Simulation summary

hexagonal CePO4 (P6_222, No. 180)
functional: r²SCAN+U
remark: the magnetic order is undecided
net magnetic moment: 0.06 μB/atom

Mg4Cd10SnTe16 (Cm)
functional: r²SCAN+rVV10
formation energy: -0.59 eV/atom

orthorhombic Zn2Be3Ge2Si3N10 (Pmc2_1, No. 26)
functional: derived from a search for surface states (r²SCAN)
share of the crystal's semilocal gap that the face keeps: 95 %

orthorhombic ordered Sc0.25Al0.75N (Pmn2_1, No. 31)
functional: r2SCAN
density: 3.35 g/cm³
energy above competing phases: 112 meV/atom
cohesive energy: 5.90 eV/atom

monoclinic Nd3CuO6 (P2/m, No. 10), (110) face
functional: r2SCAN
surface energy: 0.91 J/m2

orthorhombic MnMoO4 (Cmcm, No. 63)
functional: r²SCAN+U
density: 4.22 g/cm³
energy above competing phases: 21 meV/atom
measured: MnMoO4 (α, C2/m): density 4.178 g/cm³ (from lattice constants)

LaNiO3 (Pbcm)
functional: r2SCAN
net magnetic moment: 0.00 μB/atom

orthorhombic BiF5 (Pnma, No. 62)
functional: r²SCAN+rVV10
formation energy: -1.96 eV/atom